Simulation summary

wurtzite GaN (space group P63mc), Mn on Ga's site next to interstitial Be, in its lowest form at each charge by HSE06 (remark: not checked against measurements) -> V$_{rel}$ (q = +1, E$_{F}$ = VBM) 8.9 Å³, relaxation volume for q = +1, E$_{F}$ at the CBM 15.0 Å³, linear strain dependence of the formation energy under in-plane biaxial tension on (001), defect charge +1, Fermi level pinned at the valence band edge -119 meV/%, rate of change of the formation energy with uniaxial-stress tensile strain along [100], q = +1, Fermi energy at the valence band edge, lowest value over orientations -49 meV/%, strain coefficient of the formation energy (tension positive) for uniaxial loading along [100] with free lateral relaxation, most positive over orientations, charge +1, Fermi level at E$_{V}$ -24 meV/%
TiCo (space group Pm-3m, cubic), carbon at an interstitial site (C$_{\mathrm{i}}$), most stable site, C next to 2 Co and 4 Ti by r2SCAN (remark: run without spin, though r2SCAN and PBEsol would make the crystal ferromagnetic; rough, from a coarse k-mesh) -> relaxation volume ΔV$_{rel}$ 10.3 Å³
4H-carborundum, pair made of a vacancy on the silicon sublattice and a vanadium dopant on a silicon site, in its lowest form at each charge by DD-r²SCAN (remark: the spin is unsure; not checked against measurements) -> V$_{rel}$ (q = -3, E$_{F}$ = VBM) 7.4 Å³, relaxation volume for q = -3, E$_{F}$ at the CBM 5.9 Å³, linear strain dependence of the formation energy under in-plane biaxial tension on (001), defect charge -3, Fermi level pinned at the valence band edge -184 meV/%, rate of change of the formation energy with uniaxial-stress tensile strain along [100], q = -3, Fermi energy at the valence band edge, lowest value over orientations -101 meV/%, strain coefficient of the formation energy (tension positive) for uniaxial loading along [100] with free lateral relaxation, most positive over orientations, charge -3, Fermi level at E$_{V}$ -56 meV/%
AlN (aluminium nitride), yttrium-magnesium pair (YAl–MgAl), in its lowest form at each charge by HSE06 (remark: not checked against measurements) -> V$_{rel}$ (q = -1, E$_{F}$ = VBM) 17.3 Å³, relaxation volume for q = -1, E$_{F}$ at the CBM 10.3 Å³, linear strain dependence of the formation energy under in-plane biaxial tension on (001), defect charge -1, Fermi level pinned at the valence band edge -542 meV/%, rate of change of the formation energy with uniaxial-stress tensile strain along [100], q = -1, Fermi energy at the valence band edge, lowest value over orientations -201 meV/%, strain coefficient of the formation energy (tension positive) for uniaxial loading along [100] with free lateral relaxation, most positive over orientations, charge -1, Fermi level at E$_{V}$ -188 meV/%
m-hafnium dioxide, nitrogen-tantalum pair (N$_{\mathrm{i}}$–Ta$_{\mathrm{Hf}}$), in its lowest form at each charge by HSE06 (remark: not checked against measurements) -> Ω$_{rel}$ at q = 0 3.3 Å³, biaxial strain coefficient of the formation energy, (001) plane, tensile strain positive, charge state q = 0 71 meV/%, strain coefficient of the formation energy for uniaxial stress along [100], tension positive, charge state q = 0 -14 meV/%
alpha-aluminium oxide (space group R-3c, rhombohedral), germanium-carbon pair (GeAl–CAl), in its lowest form at each charge by HSE06 (remark: not checked against measurements) -> V$_{rel}$ (q = +2, E$_{F}$ = VBM) 3.3 Å³, relaxation volume for q = +2, E$_{F}$ at the CBM 19.7 Å³, linear strain dependence of the formation energy under in-plane biaxial tension on (001), defect charge +2, Fermi level pinned at the valence band edge 195 meV/%, formation energy strain slope, uniaxial tension ∥ [100], q = +2, E$_{F}$ − E$_{VBM}$ = 0 68 meV/%
GaP (gallium(III) phosphide), oxygen-magnesium pair (OP–MgGa), in its lowest form at each charge by HSE06 (remark: not checked against measurements) -> Ω$_{rel}$ at q = 0 -13.5 Å³, biaxial strain coefficient of the formation energy, (001) plane, tensile strain positive, charge state q = 0 85 meV/%, dE_f/dε for uniaxial stress ∥ [110] (ε > 0 in tension, q = 0, min. over orientations) 35 meV/%, highest slope of formation energy vs. tensile strain among defect orientations, uniaxial stress along [110], charge 0 48 meV/%
alpha-quartz SiO2 (space group P3221), Ga on Si's site next to interstitial Li, in its lowest form at each charge by DD-r²SCAN (remark: not checked against measurements) -> V$_{rel}$ (q = +1, E$_{F}$ = VBM) 12.9 Å³, relaxation volume for q = +1, E$_{F}$ at the CBM 33.6 Å³
GaAs (gallium(III) arsenide), vacancy-hafnium pair (VGa–HfGa), in the lowest form on its migration path by PBEsol (remark: a rival form or path lies close; the same calculation in r2SCAN missed its lab check) -> V$_{rel}$ (q = -2, E$_{F}$ = VBM) -9.7 Å³, relaxation volume for q = -2, E$_{F}$ at the CBM -43.9 Å³
InP (indium(III) phosphide), scandium dopant on an indium site (ScIn), in its lowest form at each charge by DD-r²SCAN -> Ω$_{rel}$ at q = 0 1.4 Å³, biaxial strain coefficient of the formation energy, (001) plane, tensile strain positive, charge state q = 0 -6 meV/%, strain coefficient of the formation energy for uniaxial stress along [110], tension positive, charge state q = 0 -3 meV/%
β-Ga2O3 (space group C2/m), Fe on Ga's site next to interstitial H, in its lowest form at each charge by HSE06 (remark: not checked against measurements) -> Ω$_{rel}$ at q = 0 6.3 Å³
rutile stannic oxide (space group P4$_{2}$/mnm, tetragonal), zinc-antimony pair (ZnSn–SbSn), in its lowest form at each charge by HSEsol (remark: not checked against measurements) -> V$_{rel}$ (q = -1, E$_{F}$ = VBM) -1.7 Å³, relaxation volume for q = -1, E$_{F}$ at the CBM -10.2 Å³, linear strain dependence of the formation energy under in-plane biaxial tension on (001), defect charge -1, Fermi level pinned at the valence band edge 9 meV/%, formation energy strain slope, uniaxial tension ∥ [100], q = -1, E$_{F}$ − E$_{VBM}$ = 0 2 meV/%
cubic BAs (space group F-43m), Si on B's site next to Si on B's site, in its lowest form at each charge by r2SCAN (remark: not checked against measurements) -> Ω$_{rel}$ at q = 0 26.1 Å³, lower bound over defect orientations of the formation energy change per unit tensile biaxial strain in the (001) plane, defect charge 0 -392 meV/%, biaxial strain coefficient of the defect formation energy ((001) plane, tensile positive), highest value over all orientations, charge state 0 -276 meV/%, dE_f/dε for uniaxial stress ∥ [110] (ε > 0 in tension, q = 0, min. over orientations) -195 meV/%, highest slope of formation energy vs. tensile strain among defect orientations, uniaxial stress along [110], charge 0 -76 meV/%
diamond cubic Si (space group Fd-3m), S on Si's site next to interstitial O, in its lowest form at each charge by DD-r²SCAN -> V$_{rel}$ (q = +1, E$_{F}$ = VBM) 13.1 Å³, relaxation volume for q = +1, E$_{F}$ at the CBM 10.3 Å³, min. slope of formation energy vs. (001) biaxial tensile strain across orientational variants of the defect, q = +1, E$_{F}$ = VBM -116 meV/%, (dE_f/dε_∥)_max over orientations, (001) biaxial strain, tension positive, q = +1, E$_{F}$ = E$_{VBM}$ -91 meV/%, rate of change of the formation energy with uniaxial-stress tensile strain along [110], q = +1, Fermi energy at the valence band edge, lowest value over orientations -149 meV/%, strain coefficient of the formation energy (tension positive) for uniaxial loading along [110] with free lateral relaxation, most positive over orientations, charge +1, Fermi level at E$_{V}$ 40 meV/%
monoclinic ZrO2 (space group P21/c), C on O's site next to Sc on Zr's site, in its lowest form at each charge by HSE06 (remark: the pair may not be bound; not checked against measurements) -> V$_{rel}$ (q = -3, E$_{F}$ = VBM) 8.3 Å³, relaxation volume for q = -3, E$_{F}$ at the CBM 10.1 Å³, linear strain dependence of the formation energy under in-plane biaxial tension on (001), defect charge -3, Fermi level pinned at the valence band edge -234 meV/%, formation energy strain slope, uniaxial tension ∥ [100], q = -3, E$_{F}$ − E$_{VBM}$ = 0 -164 meV/%
bixbyite yttrium(III) oxide, zirconium-germanium pair (ZrY–GeY), in its lowest form at each charge by r2SCAN (remark: not checked against measurements) -> Ω$_{rel}$ at q = 0 -3.2 Å³, lower bound over defect orientations of the formation energy change per unit tensile biaxial strain in the (001) plane, defect charge 0 -28 meV/%, biaxial strain coefficient of the defect formation energy ((001) plane, tensile positive), highest value over all orientations, charge state 0 72 meV/%, dE_f/dε for uniaxial stress ∥ [110] (ε > 0 in tension, q = 0, min. over orientations) -20 meV/%, highest slope of formation energy vs. tensile strain among defect orientations, uniaxial stress along [110], charge 0 62 meV/%